DFT results

* CsI2Cl (Pnma): r2SCAN+rVV10 net magnetization 0.0 μB per atom
* TaAg2RbS4 (I-42m): r2SCAN+rVV10 net magnetization 0.0 μB per atom
* HfMgH4 (P4/mmm): rev-vdW-DF2 net magnetization 0.0 μB per atom
* KAsH2 (Imm2): r2SCAN net magnetization 0.0 μB per atom
* InZn2Y2 (P4/mbm): PBE net magnetization 0.0 μB per atom
* In2Po (P-3m1): r2SCAN+rVV10 net magnetization 0.0 μB per atom
* HgBiRbSe3 (Cmcm): r2SCAN+rVV10 net magnetization 0.0 μB per atom
* TiGa2ZnN4 (I-42m): r2SCAN net magnetization 0.0 μB per atom
* SnPdLuLi (F-43m): r2SCAN+rVV10 net magnetization 0.0 μB per atom
* In3AsSe3 (Pmm2): r2SCAN+rVV10 net magnetization 0.0 μB per atom
* InCu4Pd5 (Cmmm): r2SCAN net magnetization 0.0 μB per atom
* Hg2CaLi (Fm-3m): r2SCAN net magnetization 0.0 μB per atom